Compound; Symmetry; Theory; Remark; ω_max(Γ) [cm-1]
Ta2W2Ag; I4/mmm; PBEsol; without LO-TO splitting; 192